compound, symmetry, system, theory, remark, result
(112̄0) trigonal GaInAsSb surface, "P3m1, no. 156", d_slab = 6.6 Å, DFT (PBE), -, average nearest-neighbor distance 2.600 angstrom; film thickness measured between the outermost atomic centers 5.198 angstrom; shortest nearest-neighbor distance 2.482 angstrom
Ca3Hg2, P4/mbm, "(100) surface, 12.6 Å film", DFT (PBEsol), -, average nearest-neighbor distance 3.122 angstrom; film thickness measured between the outermost atomic centers 10.79 angstrom; shortest nearest-neighbor distance 3.050 angstrom
(101̄0) trigonal Al₃Cu surface, "P3̄m1, no. 164", d_slab = 4.8 Å, DFT (PBEsol), -, average nearest-neighbor distance 2.547 angstrom; film thickness measured between the outermost atomic centers 2.774 angstrom; shortest nearest-neighbor distance 2.482 angstrom
(010) orthorhombic MoHfSi surface, "Pnma, no. 62", d_slab = 6.9 Å, DFT (PBEsol), -, average nearest-neighbor distance 2.554 angstrom; film thickness measured between the outermost atomic centers 5.459 angstrom; shortest nearest-neighbor distance 2.482 angstrom
TiVO4, Pmn21, "(010) surface, 7.4 Å film", DFT (PBE), -, average nearest-neighbor distance 1.824 angstrom; film thickness measured between the outermost atomic centers 5.907 angstrom; shortest nearest-neighbor distance 1.699 angstrom
Hg₂Th, -, "(112̄0) surface slab, approx. thickness 7 Å, Cd instead of the outermost Hg", DFT (PBEsol), -, average nearest-neighbor distance 3.007 angstrom; thickness d from the bottommost to the topmost atom 5.260 angstrom; shortest interatomic distance between a substituted site and the remainder of the film 2.932 angstrom
(001) orthorhombic PtSi surface, "Pnma, no. 62", d_slab = 8.9 Å, DFT (PBEsol), -, average nearest-neighbor distance 2.399 angstrom; film thickness measured between the outermost atomic centers 7.848 angstrom; shortest nearest-neighbor distance 2.373 angstrom
ThSbTe, P4/nmm, "(100) surface, 10.9 Å film", DFT (r2SCAN), -, average nearest-neighbor distance 3.186 angstrom; film thickness measured between the outermost atomic centers 9.410 angstrom; shortest nearest-neighbor distance 3.126 angstrom
(001) tetragonal FeAgAs surface, "P4/nmm, no. 129", d_slab = 18.0 Å, DFT (PBEsol), doubtful, average nearest-neighbor distance 2.435 angstrom; film thickness measured between the outermost atomic centers 15.88 angstrom; shortest nearest-neighbor distance 2.325 angstrom
(101̄1) rhombohedral GeSb₂Te₄ surface, "R3̄m, no. 166", d_slab = 7.3 Å, DFT (PBEsol), -, average nearest-neighbor distance 2.817 angstrom; film thickness measured between the outermost atomic centers 8.073 angstrom; shortest nearest-neighbor distance 2.711 angstrom
(001) cubic ReSTe surface, "F4̄3m, no. 216", d_slab = 10.2 Å, DFT (PBE), -, average nearest-neighbor distance 2.473 angstrom; film thickness measured between the outermost atomic centers 8.253 angstrom; shortest nearest-neighbor distance 2.283 angstrom
Cd₃Nb, -, "(111) surface slab, approx. thickness 12 Å, Pb instead of the outermost Cd", DFT (PBEsol), -, average nearest-neighbor distance 2.953 angstrom; thickness d from the bottommost to the topmost atom 10.38 angstrom; shortest interatomic distance between a substituted site and the remainder of the film 3.023 angstrom
monoclinic HfO2, P21/c, "(001) surface, 10.3 Å film", DFT (PBEsol), -, average nearest-neighbor distance 2.004 angstrom; film thickness measured between the outermost atomic centers 9.897 angstrom; shortest nearest-neighbor distance 1.944 angstrom
(010) orthorhombic ZrP₂ surface, "Pnma, no. 62", d_slab = 7.0 Å, DFT (PBEsol), -, average nearest-neighbor distance 2.434 angstrom; film thickness measured between the outermost atomic centers 5.500 angstrom; shortest nearest-neighbor distance 2.268 angstrom
(010) monoclinic CuCoTi₂ surface, "P2₁/m, no. 11", d_slab = 7.5 Å, DFT-LDA, -, average nearest-neighbor distance 2.327 angstrom; film thickness measured between the outermost atomic centers 6.043 angstrom; shortest nearest-neighbor distance 2.211 angstrom
(112̄0) trigonal WSiC₂ surface, "P3m1, no. 156", d_slab = 6.2 Å, DFT (PBEsol), -, average nearest-neighbor distance 1.880 angstrom; film thickness measured between the outermost atomic centers 4.906 angstrom; shortest nearest-neighbor distance 1.797 angstrom
(110) tetragonal AlGaN₂ surface, "P4/mmm, no. 123", d_slab = 16.6 Å, DFT (PBEsol), -, average nearest-neighbor distance 2.054 angstrom; film thickness measured between the outermost atomic centers 14.63 angstrom; shortest nearest-neighbor distance 1.989 angstrom
Co2HfSi2, I4/mmm, "(100) surface, 7.4 Å film", DFT (PBEsol), -, average nearest-neighbor distance 2.322 angstrom; film thickness measured between the outermost atomic centers 5.882 angstrom; shortest nearest-neighbor distance 2.184 angstrom
(010) monoclinic Au₄MnSc surface, "C2/m, no. 12", d_slab = 3.6 Å, DFT (PBE), -, average nearest-neighbor distance 2.663 angstrom; film thickness measured between the outermost atomic centers 2.689 angstrom; shortest nearest-neighbor distance 2.661 angstrom
(112̄0) rhombohedral Cd₂SSe surface, "R3̄m, no. 166", d_slab = 4.0 Å, DFT (PBE), -, average nearest-neighbor distance 2.539 angstrom; film thickness measured between the outermost atomic centers 2.531 angstrom; shortest nearest-neighbor distance 2.512 angstrom
(001) monoclinic Co₂SbAsSe₂ surface, "P2₁, no. 4", d_slab = 17.4 Å, DFT (PBEsol), -, average nearest-neighbor distance 2.350 angstrom; film thickness measured between the outermost atomic centers 16.12 angstrom; shortest nearest-neighbor distance 2.249 angstrom
CuSn, -, "(101̄0) surface slab, approx. thickness 11 Å, Al instead of the outermost Sn", DFT-LDA, -, average nearest-neighbor distance 2.497 angstrom; thickness d from the bottommost to the topmost atom 7.999 angstrom; shortest interatomic distance between a substituted site and the remainder of the film 2.429 angstrom
(112̄0) hexagonal MoZrN₂ surface, "P6̄m2, no. 187", d_slab = 5.9 Å, DFT (PBEsol), -, average nearest-neighbor distance 2.078 angstrom; film thickness measured between the outermost atomic centers 4.589 angstrom; shortest nearest-neighbor distance 1.988 angstrom
(100) monoclinic Ti₂GeSi₃ surface, "C2, no. 5", d_slab = 6.3 Å, DFT (PBEsol), -, average nearest-neighbor distance 2.542 angstrom; film thickness measured between the outermost atomic centers 4.438 angstrom; shortest nearest-neighbor distance 2.506 angstrom